We ran DFT (PBEsol) on a (112̄0)-oriented surface of FeLa in #166 (d_slab = 7.9 Å) and found that its net moment is 0.49 μB per atom.
When TaNbCr3Co in P2/m is calculated with DFT (PBEsol), the net moment is 0.08 μB per atom.
When HfTiV2Se8 in C2/m is calculated with HSE06+D3(BJ), the net moment is 0.21 μB per atom.
When Co₂CsS₂ in #139 is calculated with DFT (PBEsol), the net moment is 0.31 μB per atom.
We ran rMS-RPBEl on a (010)-oriented surface of VTi₃O₈ in #71 (d_slab = 9.7 Å) and found that its net moment is 0.08 μB per atom.
We ran DFT (PBEsol) on Rh4Co6NiRu in P-1 and found that its net moment is 0.94 μB per atom.
We ran r2SCAN+rVV10 on a (001)-oriented surface of Ir₄Cr in #87 (d_slab = 9.4 Å) and found that its net moment is 0.43 μB per atom.
We ran DFT (LDA) on a (101)-oriented surface of MnZrGe₂ in #129 (d_slab = 10.4 Å) and found that its net moment is 0.71 μB per atom.
We ran SCAN+rVV10 on a (010)-oriented surface of CrNa₂F₄ in #14 (d_slab = 9.4 Å) and found that its net moment is 0.57 μB per atom.
When a two-dimensional structure of copper(II) tetracyanoborate in #12 (number of layers: 2) is calculated with HSE06+D3, the net moment is 0.05 μB per atom.
We ran hybrid DFT (HSE06) on a (001) film of Pt3AgCu8 (about 13 Å thick ({111} on the underlying cubic axes), with Co for the outermost Cu) and found that its net moment is 0.39 μB per atom.
When a (100) film of Ir8Rh (about 8 Å thick ({110} on the underlying cubic axes), with Co for the outermost Ir) is calculated with LDA+SOC, the net moment is 0.73 μB per atom.